Computed values

r2SCAN predicts that the vacancy-B pair (V_N–B_Ga) in alpha-gallium(III) nitride (charge state +3) (remark: such values missed their lab check, which had only other elements) has a Ga 2p binding energy shift relative to defect-free bulk in the initial-state approximation (single atom 2.9 Å from the defect centre) of 1.43 eV, an initial-state Ga 2p core-level binding-energy shift relative to the perfect crystal, averaged over 2 atoms 3.0 Å from the defect center of 2.01 eV, a Ga 2p binding energy shift relative to defect-free bulk in the initial-state approximation (single atom 3.1 Å from the defect centre) of 1.90 eV, an initial-state ΔE_B(Ga 2p) w.r.t. perfect crystal (avg. of 2 atoms at r = 3.2 Å from defect center, lower-valued of 2 site types at this r) of 1.12 eV, an initial-state Ga 2p core-level binding energy shift relative to the pristine crystal, averaged over 2 atoms at 3.2 Å from the defect center (higher value of 2 inequivalent site types at that distance) of 1.17 eV and an initial-state Ga 2p core-level binding-energy shift relative to the perfect crystal, averaged over 2 atoms 3.6 Å from the defect center of 1.00 eV. r2SCAN gives Zr incorporated on the Ga sublattice in beta-gallia (+1 charge state, on the gallium site with 6 oxygen neighbors between 1.94 and 2.07 Å) (remark: such values missed their lab check, which had only other elements) an initial-state Ga 2p core-level binding-energy shift relative to the perfect crystal, averaged over 2 atoms 3.1 Å from the defect center of 0.47 eV, an initial-state Ga 2p core-level binding-energy shift relative to the perfect crystal, averaged over 2 atoms 3.2 Å from the defect center of 0.40 eV, an initial-state Ga 2p core-level binding-energy shift relative to the perfect crystal, averaged over 2 atoms 3.3 Å from the defect center of 0.50 eV, a gallium 2p initial-state core-level shift (CLS) in binding energy with respect to the pristine crystal, for the one atom with the lower value among 2 inequivalent types 3.4 Å from the center of the defect of 0.35 eV and an initial-state chemical shift of the gallium 2p binding energy, referenced to the perfect lattice, for the atom with the higher value of 2 distinct kinds lying 3.4 Å from the centre of the defect of 0.42 eV. r2SCAN predicts that C on As's site next to a vacancy of As in zinc-blende GaAs (F-43m) (charge 0) (remark: such values missed their lab check, which had only other elements; one k-point can split like atoms by about 0.3 eV) has an initial-state chemical shift of the gallium 2p binding energy, referenced to the perfect lattice, for the atom with the higher value of 2 distinct kinds lying 3.9 Å from the centre of the defect of 0.42 eV, a Ga 2p binding energy shift relative to defect-free bulk in the initial-state approximation (single atom 5.9 Å from the defect centre) of -0.18 eV and a Ga 2p binding energy shift relative to defect-free bulk in the initial-state approximation (single atom 6.6 Å from the defect centre) of -0.17 eV.